Within HSE06, C on N's site in wurtzite AlN (space group P63mc) (charge +2, spin 1/2, about Cs symmetry, nucleus: Al with 3 N at 1.85 to 1.88 Å and 1 C at 1.95 Å, 1.95 Å from the atom with the most spin) (remark: this charge is never the stable one; the ground state is unsure; the isotropic part lacks core polarization) is found to have a smallest-magnitude principal component of A(²⁷Al) of -20.6 MHz, an intermediate-magnitude principal value of the ²⁷Al hyperfine tensor of -21.1 MHz and a largest-magnitude principal component of A(²⁷Al) of -21.9 MHz.

Within HSE06, an As substitutional on O in α-Al2O3 (space group R-3c) (charge 0, spin 1/2, about C2 symmetry, nucleus: Al with 5 O at 1.76 to 2.17 Å and 1 As at 2.15 Å, 2.15 Å from the atom with the most spin, mean of 2 alike) (remark: the isotropic part lacks core polarization) is found to have a smallest-magnitude principal component of A(²⁷Al) of -22.6 MHz, an intermediate-magnitude principal value of the ²⁷Al hyperfine tensor of -25.2 MHz and a largest-magnitude principal component of A(²⁷Al) of -26.3 MHz.